SnGe [R3m], Sb substituting for Sn (site 1 of 4), 1 in 16 by r2SCAN+SOC (remark: doubtful: it includes the strain energy of another functional's geometry) -> substitution energy 0.6 eV
stishovite (SiO2) [P42/mnm], Na substituting for Si, 1 in 16 by PET-OMat-S (machine-learned potential) -> substitution energy 10.4 eV
Sr$_{2}$Ru$_{2}$As$_{2}$N [C2/m], Ge$_{\mathrm{As}}$ center, 1/8 substitution by PET-OMAD-S (machine-learned potential) -> substitution energy 0.4 eV
CdCN$_{2}$ [R$\bar{3}$m], Sn$_{\mathrm{Cd}}$ center, 1/8 substitution by TM (remark: doubtful: it includes the strain energy of another functional's geometry) -> substitution energy 0.7 eV